PBE0-D3(BJ)//ωB97X-D3(BJ) gives the electron-impact fragmentation of C7F8 gas into the anion C6F5⁻ and the cation CF3⁺ (parent molecule: octafluorotoluene) (remark: not checked against measurements) a thermochemical onset at 0 K of 10.50 eV.
PBE0-D3(BJ)//ωB97X-D3(BJ) gives the formation of the NbCl4⁺/NCO⁻ ion pair in electron collisions with free NbCl4(NCO) molecules (remark: not checked against measurements) a thermochemical onset at 0 K of 7.53 eV.